Ga8P2As4BiSb (I-42m, no. 121) / HSE (remark: doubtful: it includes the strain energy of another functional's geometry) / ΔH_mix relative to Ga4PAs2Sb (P-4m2) and Ga4PAs2Bi (P-4m2): 0.608 meV atom⁻¹